First-principles data

Crystal & System & Theory & Shortest nonbonded H···Se distance between adsorbate H and surface Se [Å] & Maximum adsorption-induced Si–N bond length change [Å] \\
\hline
SiMe2(NMe2)2 adsorbed on a free monolayer of WSe2 & adsorbed as the whole molecule, 0.66 per square nanometre & r2SCAN+rVV10 & 2.89 & 0.021 \\